Q: What does PET-OMat-S (machine-learned potential) give for Co2 Fe1 Si6 (P3̄m1, no. 164) (remark: without LO-TO splitting)?
A: The maximum zone-center phonon frequency (no LO-TO splitting) is 356 cm^-1.

Q: What does optB86b-vdW give for the (11-20) surface of Pb5S4Te (R-3m) (6.5 Å film)?
A: The work function Φ is 4.5 eV.

Task: estimate the DFT (PBE) result for a neutral S monovacancy (V_{S}) in polydymite (Ni₃S₄) (28-site supercell).
Answer: average outward displacement of the defect's nearest neighbors 0.190 Å and maximum host-atom displacement Δr_max 0.480 Å

Q: What does PET-MAD-S 1.6 (machine-learned potential) give for a neutral Ti vacancy in FeTi (Pm-3m) (32-atom cell, Ti-rich)?
A: The formation energy is 4.1 eV.

Task: estimate the DFT (PBEsol) result for the (11-20) surface of ScInN2 (R-3m) (8.1 Å film).
Answer: CBM depth below vacuum 4.0 eV

Q: What does rigid-ion Morse (force field) give for the (010) surface of MgZnO2 (C2/m) (7.5 Å film)?
A: The surface energy γ is 2.0 J/m^2.

Q: What does DFT-LDA give for a neutral Ta-on-Te antisite defect (Ta_{Te}) (site 1 of 3) in Mo3 S5 Ta1 Te3 (Pm, no. 6) (vs. pure elements, 24 atoms/cell) (remark: doubtful: it includes the strain energy of another functional's geometry)?
A: The formation energy is 2.4 eV.

Task: estimate the DFT (PBE) result for the (001) surface of Cu3Al (Pmmn) (13.7 Å film).
Answer: surface energy γ 1.3 J/m^2